Calculated properties

Calculations on Mn<sub>2</sub>ZrTiO<sub>6</sub> [R3, No. 146] with SevenNet-l3i5 (machine-learned potential) yield an elastic stiffness coefficient c<sub>44</sub> of 40.07 GPa, a Poisson's ratio (Hill) of 0.349, a polycrystalline longitudinal elastic wave velocity v<sub>l</sub> of 6.686 km/s, a transverse elastic wave velocity in the polycrystal of 3.222 km/s and an elastic Debye temperature θ<sub>D</sub> of 471.3 K.
Calculations on SrIn2SbP [P63mc] (+1.5% uniaxial strain along [0001], other dimensions held) with TASK yield a calculated energy gap of 0.6 eV.
Calculations on AlB2-type NbB<sub>2</sub> (under biaxial strain of -1.2% in the (0001) plane) with GGA-PBEsol (remark: without LO-TO splitting) yield a highest optical phonon frequency at Γ of 844 cm^-1.
With GLLB-SC, we obtain for a 2D sheet of Cu<sub>2</sub>WS<sub>2</sub>Se<sub>2</sub> an effective mass of electrons of 1.14 mₑ.